Computed values

Pt(110)/Co2FeAl(110) interface | r2SCAN+rVV10 | work of separation: 4.87 J/m² | shortest distance across: 2.46 Å | contact potential: 0.566 eV
KInO2 in R-3m | r2SCAN+rVV10 | bulk modulus: 105 GPa
Ni(001) on Ti-ended Ti2SC(0001) (211 MAX structure) | r2SCAN+rVV10 | work of separation: 4.92 J/m² | work of adhesion (at most twice the metal's surface energy): 4.92 J/m² | contact angle: 46.5 degrees | spacing: 2.09 Å
VTaC in P3m1 | DFT-r2SCAN | shear modulus: 126 GPa | Young's modulus: 323 GPa
Al2O3(11−20) (corundum type)–Ni(001) interface | r2SCAN+rVV10 (remark: this method failed a lab check: a work of adhesion's change between two substrates) | work of separation: 1.77 J/m² | work of adhesion (at most twice the metal's surface energy): 1.77 J/m² | contact angle: 113 degrees; vs experiment: Ni on Al2O3: work of adhesion = 0.435 J/m² (polycrystal, sintered at 1000 C in H2)
In0.75Ga0.25As/AlAs on In0.25Al0.75As(001) | HSE06 + SOC | electron barrier from the first layer into the second: 0.718 eV | hole barrier from the first layer into the second: 0.638 eV | calculated first layer's gap: 0.468 eV | calculated second layer's gap: 1.82 eV
MgF2(110)/cubic GaN(110) interface | r2SCAN+rVV10 | work of separation: 0.572 J/m² | shortest distance across: 1.97 Å | interface dipole: 0.704 eV
film of LaZn(100) on SrSnO3(010) | r2SCAN+rVV10 with HSE06 band edges (remark: this method failed a lab check: a barrier's change between two metals on one substrate) | electron barrier: -0.0833 eV | hole barrier: 3.66 eV
TiTe2(0001)/BaTe(100) interface | r2SCAN+rVV10 | shortest distance across: 3.63 Å | interface dipole: 0.638 eV
R-3m Sb(0001) on Fm-3m Na2Te(111) | r2SCAN+rVV10 with HSE06 band edges (remark: this method failed a lab check: a barrier's change between two metals on one substrate) | electron barrier: 2.00 eV | hole barrier: 0.716 eV
SrRuO3(100)/LaGaO3(100) interface | r2SCAN+rVV10 | shortest distance across: 1.98 Å | interface dipole: 0.298 eV
SrF2(110) deposited on MoSe2(0001) | r2SCAN+rVV10 with HSE06 band edges | valence offset (film less substrate): -3.30 eV | conduction offset (film less substrate): 4.37 eV